Calculations on a free-standing 0.67 nm thick (110) film of Rh in Fm-3m (5 atomic layers, 300 K, current along [001]) with PBEsol on rescaled r2SCAN geometries (remark: not checked against measurements; functionals differ widely on its moments) yield a width-normalized ballistic conductance at ΔEF = -0.2 eV of 12.9 G₀/nm, a width-normalized ballistic conductance at ΔEF = -0.1 eV of 14.3 G₀/nm, a width-normalized ballistic conductance at ΔEF = +0.1 eV of 13.5 G₀/nm and a width-normalized ballistic conductance at ΔEF = +0.2 eV of 15.1 G₀/nm.
Calculations on a free-standing 0.38 nm thick (110) film of CoSi2 in Fm-3m (2 atomic layers, 300 K, current along [1-10]) with DFT (r2SCAN) (remark: not checked against measurements) yield a ballistic-limit G/W of 4.05 G₀/nm, a ballistic Landauer conductance per cross-sectional area G/A of 0.835 ×10¹⁵ S/m², a ballistic conductance per area normalized to the bulk value of 1.04 and a σ/σ_bulk (same constant τ) of 0.688.
With DFT (r2SCAN), we obtain for an unsupported (100) film with a thickness of 0.52 nm, made of NbAs in I41md (3-atomic-layer film with current flowing along [010] at 300 K) (remark: not checked against measurements; magnetic here, unlike the bulk, perhaps spuriously) a width-normalized ballistic conductance at ΔEF = -0.2 eV of 3.65 G₀/nm, a width-normalized ballistic conductance at ΔEF = -0.1 eV of 3.13 G₀/nm, a width-normalized ballistic conductance at ΔEF = +0.1 eV of 2.44 G₀/nm and a width-normalized ballistic conductance at ΔEF = +0.2 eV of 2.61 G₀/nm.
Calculations on an unsupported (101) film with a thickness of 1.19 nm, made of WSi2 in I4/mmm ([010] transport at 300 K, 12 atomic layers, two Si-terminated surfaces with an as-cut outer Si–W interlayer distance of 0.99 Å) with PBEsol + non-self-consistent spin-orbit coupling on rescaled r2SCAN geometries (remark: not checked against measurements) yield a ballistic-limit G/W of 8.09 G₀/nm, a ballistic Landauer conductance per cross-sectional area G/A of 0.528 ×10¹⁵ S/m², a ballistic conductance per area normalized to the bulk value of 4.03 and a σ/σ_bulk (same constant τ) of 2.24.